crystal & space group & case & theory & remark & result \\
\hline
cubic F$_{6}$MoNa(001) surface & Fm$\bar{3}$m & thickness t = 12.6 Å & DFT-PBEsol & - & magnetization M 0.12 μB/atom \\
trigonal CHf$_{2}$N$_{2}$Ti & P$\bar{3}$m1 & substitutional zirconium impurity at the hafnium site, sublattice concentration 1/8 & MACE-MPA-0 (machine-learned potential) & - & substitution energy E$_{sub}$ 0.33 eV \\
tetragonal As$_{2}$BaSc$_{2}$(101) surface & I4/mmm & thickness t = 4.2 Å & DFT (r2SCAN) & - & vacuum work function 3.02 eV \\
rhombohedral AgCrTe$_{2}$(11$\bar{2}$0) surface & R$\bar{3}$m & thickness t = 3.9 Å & r2SCAN+rVV10 & - & vacuum work function 5.24 eV \\
rhombohedral AuBi$_{2}$Sb(10$\bar{1}$0) surface & R$\bar{3}$m & thickness t = 5.0 Å & EV93 & - & density of electronic states g(E) within roughly 0.2 eV on either side of the Fermi level 0.251 states/eV per atom \\
orthorhombic NbPdSi(010) surface & Pnma & thickness t = 5.6 Å & HSE12s & - & theoretical band gap 0.00 eV \\
S$_{3}$SeSnTi & - & neutral titanium-site vacancy in a sheet, simulation box of 36 atoms & HISS & - & theoretical widest DOS gap near the Fermi level E$_{F}$ 1.023 eV; theoretical electronic gap between occupied and empty levels 1.023 eV \\
orthorhombic La$_{2}$Pd$_{3}$Sn$_{4}$Ti & C222 & substitutional bismuth impurity at the tin site (site 2 of 3), sublattice concentration 1/12 & SevenNet-0 (machine-learned potential) & - & substitution energy E$_{sub}$ 0.44 eV \\
rhombohedral Ca$_{3}$Lu$_{4}$O$_{9}$ & R3 & substitutional sulfur impurity at the oxygen site (site 3 of 3), 3.7% S doping & hybrid DFT (HSE06) & - & cell parameter a 5.778 angstrom; unit-cell edge length c 24.76 angstrom; average bond length at the dopant site (3 nearest neighbors) 2.555 angstrom; relative variation of the volume per atom 2.356 % \\
cubic MgOSc$_{3}$ & Pm$\bar{3}$m & neutral magnesium-on-scandium antisite, simulation box of 40 atoms & DFT (r2SCAN) & - & mean outward relaxation of the nearest neighbours around the defect 0.037 angstrom; maximum atomic displacement in the host lattice 0.037 angstrom \\
tetragonal ordered AlP$_{0.5}$As$_{0.5}$(110) surface & I$\bar{4}$2d & thickness t = 9.8 Å & DFT (LDA) & - & ionization energy 5.69 eV \\
PdZn5 & P-62m & (10-10) surface, 12.2 Å film & DFT-PBEsol & - & vacuum work function 4.05 eV \\
rhombohedral Sb$_{4}$Te$_{3}$ & R$\bar{3}$m & substitutional zirconium impurity at the antimony site (6-fold site), sublattice concentration 1/16 & rev-vdW-DF2 & doubtful: it includes the strain energy of another functional's geometry & substitution energy E$_{sub}$ -1.27 eV \\
Ti3Fe2Al & P4/mmm & (101) surface, 5.6 Å film & PET-OMat-S (machine-learned potential) & - & surface energy σ 2.14 J/m^2 \\
cubic AgScZn$_{2}$(110) surface & Fm$\bar{3}$m & thickness t = 9.0 Å & DFT (LDA) & doubtful: it includes the strain energy of another functional's geometry & surface energy σ 1.56 J/m^2 \\
orthorhombic ordered Ba$_{0.5}$Sr$_{0.5}$Ge & Pmc2$_{1}$ & - & r2SCAN+SOC & - & density of electronic states g(E) within roughly 0.4 eV on either side of the Fermi level 0.375 states/eV per atom \\